Computed values

orthorhombic Y2Ir2Zn [Immm, orthorhombic]; r²SCAN; electronic density of states near the Fermi level (within about 0.4 eV) 0.480 states/eV per atom
PdNiSi [P4/nmm]; PBEsol; electronic density of states near the Fermi level (within about 0.4 eV) 0.178 states/eV per atom
orthorhombic Ti2Pb [Cmcm, orthorhombic]; PBEsol; electronic density of states near the Fermi level (within about 0.4 eV) 1.117 states/eV per atom
trigonal vanadium diselenide (VSe2) [P-3m1, trigonal]; r2SCAN+D3(BJ); electronic density of states near the Fermi level (within about 0.4 eV) 0.586 states/eV per atom; degree of spin polarisation around EF 78.19 %; largest local spin magnetic moment μ_spin 1.319 μB
In2Cu5Ir5 [P2/m], 1 + 1 superlattice; PBEsol; electronic density of states near the Fermi level (within about 0.4 eV) 1.087 states/eV per atom
Ca2Pt2Zn [Immm]; LDA; electronic density of states near the Fermi level (within about 0.4 eV) 0.388 states/eV per atom
B27 titanium monosilicide; PBEsol; electronic density of states near the Fermi level (within about 0.4 eV) 0.400 states/eV per atom
orthorhombic AgAuIn2 [Pmc21, orthorhombic], 1 + 1 superlattice; LDA; electronic density of states near the Fermi level (within about 0.4 eV) 0.330 states/eV per atom
tetragonal SnSiC [I-4m2, tetragonal]; PBEsol (remark: doubtful: it relaxed to a cell whose proportions differ from the given one's by over 8%); electronic density of states near the Fermi level (within about 0.4 eV) 0.408 states/eV per atom
hexagonal AgHgAlGaO4 [P-6m2, hexagonal], 2 + 2 superlattice; PBEsol; electronic density of states near the Fermi level (within about 0.4 eV) 0.300 states/eV per atom
orthorhombic Ag2CuNi [Cmmm, orthorhombic], 1 + 1 superlattice; EV93; electronic density of states near the Fermi level (within about 0.4 eV) 0.666 states/eV per atom
AgSb [Pmma]; r²SCAN; electronic density of states near the Fermi level (within about 0.4 eV) 0.347 states/eV per atom
tetragonal FeCo2Ni2 [P4/n, tetragonal], 2 + 2 superlattice; PBEsol; electronic density of states near the Fermi level (within about 0.4 eV) 1.113 states/eV per atom; degree of spin polarisation around EF -52.93 %; largest local spin magnetic moment μ_spin 2.619 μB
hcp Nb [P63/mmc]; PBEsol; electronic density of states near the Fermi level (within about 0.4 eV) 1.320 states/eV per atom
tetragonal Ti2CoAl2 [I4mm, tetragonal]; HSE06; electronic density of states near the Fermi level (within about 0.4 eV) 0.461 states/eV per atom
orthorhombic HfTiNb4 [Amm2, orthorhombic], 1 + 1 superlattice; optB86b-vdW; electronic density of states near the Fermi level (within about 0.4 eV) 1.452 states/eV per atom
orthorhombic Sr4CdInSi2 [Pmm2, orthorhombic], 2 + 2 superlattice; LDA; electronic density of states near the Fermi level (within about 0.4 eV) 0.617 states/eV per atom
rhombohedral Ir3Au2 [R-3m, rhombohedral]; r²SCAN; electronic density of states near the Fermi level (within about 0.4 eV) 0.973 states/eV per atom
orthorhombic SrMg2Cu [Cmcm, orthorhombic]; vdW-DF-cx; electronic density of states near the Fermi level (within about 0.4 eV) 0.558 states/eV per atom
tetragonal ZrNb2N [P4/nmm, tetragonal]; r2SCAN+SOC; electronic density of states near the Fermi level (within about 0.4 eV) 0.734 states/eV per atom
cubic AuSn2 [Fm-3m, cubic]; PBEsol; electronic density of states near the Fermi level (within about 0.4 eV) 0.492 states/eV per atom
tetragonal HfSc2Cu [P4/mmm, tetragonal]; r²SCAN; electronic density of states near the Fermi level (within about 0.4 eV) 1.075 states/eV per atom
tetragonal Zr4FeCo [I422, tetragonal]; LDA (VWN); electronic density of states near the Fermi level (within about 0.4 eV) 1.091 states/eV per atom
Sc2AuCd [P4/mmm]; r²SCAN; electronic density of states near the Fermi level (within about 0.4 eV) 0.766 states/eV per atom